DFT results

crystal, space group, case, method, result
Sr2Au4Ge3As, P-4m2, -, GGA-PBEsol, density of states within about 0.4 eV of the Fermi level 0.374 states/eV per atom
tetragonal TiTaCo2Al4, "P4mm, #99", -, HSE06 hybrid DFT, density of states within about 0.4 eV of the Fermi level 0.420 states/eV per atom
monoclinic NbSeS, "Cm, #8", -, rVV10, density of states within about 0.4 eV of the Fermi level 0.746 states/eV per atom
ZrTiN2, P4mm, -, DFT-LDA, density of states within about 0.4 eV of the Fermi level 0.401 states/eV per atom
tetragonal Hf3Ti4N7, "I4mm, #107", -, WC, density of states within about 0.4 eV of the Fermi level 0.396 states/eV per atom
monoclinic YNi4Zn8, "C2/m, #12", "neutral zinc-on-nickel antisite (ZnNi), 26-atom supercell", r2SCAN meta-GGA, density of states within about 0.4 eV of the Fermi level 0.460 states/eV per atom
tetragonal ScZrZn2, "P4/mmm, #123", "neutral missing scandium atom (VSc), 32-atom supercell", r2SCAN+SOC, density of states within about 0.4 eV of the Fermi level 0.784 states/eV per atom
tetragonal Mg2NbRh4In, "P4/mmm, #123", "substitutional nickel impurity at the rhodium site (NiRh), 1/16 substitution", r2SCAN meta-GGA, density of states within about 0.4 eV of the Fermi level 0.369 states/eV per atom
rhombohedral Ta2V3W, "R-3m, #166", "neutral tantalum-on-tungsten antisite (Ta(W)), 24-atom supercell", r2SCAN+D3(BJ)-ATM, density of states within about 0.4 eV of the Fermi level 0.842 states/eV per atom
orthorhombic Mn3FePt2Ni6, "Pmm2, #25", -, GGA-PBEsol, density of states within about 0.4 eV of the Fermi level 1.057 states/eV per atom; spin polarisation near the Fermi level 14.10 %; largest spin moment on one atom 3.305 μB
monoclinic Sr6AgIn, "C2/m, #12", "neutral missing silver atom (VAg), 32-atom supercell", HISS, density of states within about 0.4 eV of the Fermi level 0.808 states/eV per atom
triclinic Hf4Zr3C2N5, "P1, #1", "neutral hafnium-on-zirconium antisite (HfZr) (site 2 of 3), 42-atom supercell", GGA-PBEsol, density of states within about 0.4 eV of the Fermi level 0.271 states/eV per atom